LDA predicts that HfV2NiSi2 [R-3m] (remark: doubtful: it includes the strain energy of another functional's geometry) has a ΔHf of -0.06 eV per atom.

PET-OMat-S (machine-learned potential) predicts that Sr3PtIn3Sn2 [P-62m] has a ΔHf of -0.61 eV per atom.

LDA gives IrNiCuAl [Pmmm] a ΔHf of -0.41 eV per atom.

r²SCAN predicts that Hg5ZnSe5Te [P3] has a ΔHf of -0.31 eV per atom.

r²SCAN predicts that Hf2MoAs6 [C222] has a ΔHf of -0.33 eV per atom.

LDA gives Nb3TeI7 [P3m1] (remark: doubtful: it includes the strain energy of another functional's geometry) a ΔHf of -0.91 eV per atom.

MS1 predicts that Mg4LaGa3 [P4/mmm] has a ΔHf of -0.34 eV per atom.

N12 gives CaSbO3 [R-3] (remark: doubtful: it includes the strain energy of another functional's geometry) a ΔHf of -1.97 eV per atom.

rVV10 predicts that C10H12N2Te4 [P-1] has a ΔHf of 0.06 eV per atom.

MACE-MPA-0 (machine-learned potential) predicts that Nb6MoCu5 [Immm] (remark: doubtful: it relaxed to a cell whose proportions differ from the given one's by over 8%) has a ΔHf of 0.12 eV per atom.

LDA predicts that TiRuAs [P-62m] (remark: doubtful: it includes the strain energy of another functional's geometry) has a ΔHf of -0.74 eV per atom.

MACE-MPA-0 (machine-learned potential) gives AuGaGeSe4 [I-4] a ΔHf of -0.33 eV per atom.

r²SCAN+rVV10 gives SrPtAl2 [P2_1/m] (remark: doubtful: it includes the strain energy of another functional's geometry) a ΔHf of -0.87 eV per atom.

SOGGA gives Ge4SnO5 [I4] a ΔHf of -0.95 eV per atom.

GGA-PBEsol gives K2TeI2Br2 [Pmmn] a ΔHf of -1.14 eV per atom.

PET-OMat-S (machine-learned potential) predicts that TiNbNi2Cd2 [P-3m1] has a ΔHf of -0.01 eV per atom.